First-principles data

With r²SCAN, we obtain for CrB-type yttrium monosilicide [Cmcm, No. 63] (+1.5% biaxial strain in the (100) plane) a volume of 22.2 Å³/atom.
With vdW-DF-cx, we obtain for MgZn3S2Te2 [R3m, No. 160] a mean electron effective mass of 0.14 m_e.
With r2SCAN+SOC, we obtain for Zn3Se2Te [P3m1, No. 156] a hole mass (harmonic mean over directions) of 0.268 m_e.
With vdW-DF-C09, we obtain for Pt7In [Fm-3m, No. 225] (remark: doubtful) a density of states within about 0.2 eV of the Fermi level of 1.112 states/eV per atom.
Calculations on KC2S2 [I4/mmm] with r2SCAN+D3(BJ) (remark: without LO-TO splitting) yield a highest zone-center phonon frequency of 1475 cm-1.
Calculations on Rh6CuNiAl4 [I4/mmm, No. 139] with HSE yield a formation energy of -0.96 eV/atom.
With MACE-MPA-0 (machine-learned potential), we obtain for BaCaGe2O6 [Fm-3m, No. 225] (on the lattice of BaSrGe2O6) (remark: without LO-TO splitting) a highest zone-center phonon frequency of 659 cm-1.
With LDA, we obtain for Cd3Zn3S2Se4 [P3m1] a mean electron effective mass of 0.08 m_e.
With r²SCAN, we obtain for ScAg3As2O8 [C2/m, No. 12] (+1% uniaxial strain along [010]) a longest distance from Sc to its first shell of neighbours of 2.121 Å and a mean transverse strain of -0.261 %.
With GGA-PBEsol, we obtain for Ta3PdZn2 [P4/mmm, No. 123] a volume of 15.8 Å³/atom.
Calculations on BaPdInGa [R3m, No. 160] with GGA-PBEsol yield an elastic constant C13 of 34.09 GPa, an elastic constant C33 of 64.77 GPa, an elastic constant C44 of 19.70 GPa, a Drude plasma energy (mean over directions) of 4.332 eV, a Drude plasma energy (in the basal plane) of 4.829 eV and a Drude plasma energy (along c) of 3.107 eV.
Calculations on Cs2NiF5 [P4/mmm, No. 123] with HISS yield a bulk modulus of 25 GPa.